Computed values

| Compound | Symmetry | System | Method | Calculated band gap with SOC (negative for band overlap) [eV] |
|---|---|---|---|---|
| Cs2SrPbSn3 | P21/m | temperature: 300, doping: 20 | r2SCAN's bands with HSE06's correction to the gap (with spin-orbit coupling) | 1.20 |
| CsRb2Au3Bi2 | R-3m | temperature: 300, doping: 20 | r2SCAN's bands with HSE06's correction to the gap (with spin-orbit coupling) | 1.17 |
| CsMgBi | P4/nmm | temperature: 300, doping: 20 | DFT (r2SCAN) | 0.47 |
| RaCu4SnSe4 | Amm2 | temperature: 300, doping: 20 | r2SCAN's bands with HSE06's correction to the gap (with spin-orbit coupling) | 1.16 |
| RaBa2Sb2 | P-3m1 | temperature: 300, doping: 20 | r2SCAN's bands with HSE06's correction to the gap (with spin-orbit coupling) | 0.68 |